DFT results

BiSn4Ga2As [Aem2] was studied in PET-OMat-S (machine-learned potential), where its transverse speed of sound in a polycrystal equals 1.807 km/s and its elastic Debye temperature equals 187.3 K.
Ag2SrGeS3Se [P21] was studied in PET-MAD-S 1.6 (machine-learned potential), where its transverse speed of sound in a polycrystal equals 1.827 km/s and its elastic Debye temperature equals 213.0 K.
Within SevenNet-l3i5+D3(BJ) (machine-learned potential), AlCuSSe [Pc] (P1 ordered phase, 50% dissimilar pairs) is found to have a transverse speed of sound in a polycrystal of 2.526 km/s and an elastic Debye temperature of 313.5 K.
Within DFT (r2SCAN), Pb3Sn2Se2Te3 [C2/m] is found to have a transverse speed of sound in a polycrystal of 1.962 km/s and an elastic Debye temperature of 205.0 K.